r2SCAN shifted to the HSE06 gap run on CrMg₆N₅ in P6₃/mcm, hexagonal finished: calculated onset above band gap = 0.10 eV, onset of direct absorption at 10 per μm = 3.40 eV, direct absorption at 589 nm = 0.00 per μm, efficiency of an ideal solar cell 0.5 μm thick by direct absorption = 8.9 %
r2SCAN+rVV10 run on BiAgCeS₄ in Imma, orthorhombic finished: elastic constant (C44) = 19.4 GPa, elastic constant (C55) = 20.2 GPa, elastic constant (C66) = 10.8 GPa
HSE06 run on MgK₂HF₃ in Immm, orthorhombic finished: calculated least direct gap = 7.20 eV, calculated band gap with spin-orbit coupling = 6.34 eV
r2SCAN run on Zn₂SeS in P3m1, trigonal finished: electron effective mass = 0.18 electron masses
r2SCAN run on InZnSr in C2/m, monoclinic finished: formation energy = -0.4 eV per atom
r2SCAN run on BaMg8Ag4 in I4/mmm finished: formation energy = -0.1 eV per atom
r2SCAN run on CaPuV2O8 in I-4m2 finished: formation energy = -3.0 eV per atom
r2SCAN run on Ga₆Fe₂Sc₃ in Pnma, orthorhombic finished: states at the Fermi level = 0.45 per eV per atom
r2SCAN run on CoV₂Si in Ama2, orthorhombic finished: bulk modulus = 211 GPa
r2SCAN run on Ir₂Co₃Fe₂ in C2/m, monoclinic finished: site moments (Fe) = 2.98 μB, site moments (Ir) = 0.34 μB
r2SCAN+SOC run on Na3NiRh3S8 in R-3m finished: valence spin splitting = 0.00 meV, valence spin splitting coefficient α = 0.00 eV Å, conduction spin splitting = 0.00 meV, conduction spin splitting coefficient α = 0.00 eV Å
HSE06 run on PdCs₂Br₂Cl₂ in Cmmm, orthorhombic finished: calculated band gap = 2.9 eV
r2SCAN run on NiCu5Au6 in Immm finished: shear modulus = 32.6 GPa, Young's modulus = 91.8 GPa, Poisson ratio = 0.41, density = 15 g/cm³, hydrostatic bulk modulus = 162 GPa, universal anisotropy index = 4.9
r2SCAN run on PdZr₆C₄ in Cmcm, orthorhombic finished: mean Bader charge (Zr) = 1.74 e, mean Bader charge (Pd) = -2.02 e, mean Bader charge (C) = -2.11 e
r2SCAN run on Ba8PtAu4 in R-3m finished: interband ε2 (3 eV) = 1.7, interband ε2 (5 eV) = 3.2
r2SCAN+U run on Co₄Y₃Ca₉O₂₄ in P1, triclinic finished: bulk over shear modulus = 1.91, longitudinal sound speed = 6.83 km/s, transverse sound speed = 3.79 km/s, mean sound speed = 4.22 km/s, Debye temperature = 542 K, minimum lattice thermal conductivity = 1.5 W/(m K)
r2SCAN+rVV10 run on Gd(C₂O₄)Cl·3H₂O in P2₁/c, monoclinic finished: magnetisation = 0.46 T
r2SCAN+rVV10 shifted to the HSE06 gap run on Rb₄OSe in Fddd, orthorhombic finished: refractive index at long wavelengths = 1.81, electronic permittivity = 3.26, refractive index at 589 nm = 1.89, birefringence at long wavelengths = 0.020, birefringence at 589 nm = 0.033, onset of direct absorption at 1 per μm = 2.83 eV
r2SCAN run on AuPd₂ in Immm, orthorhombic finished: nearest neighbours (Pd–Pd) = 2.80 Å, nearest neighbours (Pd–Au) = 2.81 Å
r2SCAN+rVV10 run on YbEuI₄ in P2/m, monoclinic finished: magnetisation = 0.33 T
r2SCAN+rVV10 run on FeNiSe₂ in P4̄m2, tetragonal finished: plasma frequency = 1.72 eV, rms Fermi velocity = 1.68 ×10⁵ m/s, resistivity times mean free path = 31.8 ×10⁻¹⁶ Ω m², lowest plasma frequency = 0.60 eV, highest plasma frequency = 2.06 eV, resistivity times mean free path along best axis = 22.5 ×10⁻¹⁶ Ω m²
r2SCAN run on NiMn₃ in P6₃/mmc, hexagonal finished: magnetic moment = 0.9 μB per atom
r2SCAN run on AlZn₂Pd in P4/mmm, tetragonal finished: states at the Fermi level per eV per atom of its element (Pd 4d) = 0.11, states at the Fermi level per eV per atom of its element (Zn 3d) = 0.007, states at the Fermi level per eV per atom of its element (Al 3p) = 0.36
HSE06 run on Al₂Na₂Te₃S in C2, monoclinic finished: calculated least direct gap = 3.29 eV, calculated band gap with spin-orbit coupling = 3.15 eV, calculated least direct gap with spin-orbit coupling = 3.15 eV